Calculated properties

| formula | theory | m_e* [mₑ] |
|---|---|---|
| chalcopyrite SnMgP2 | RPBE | 0.14 |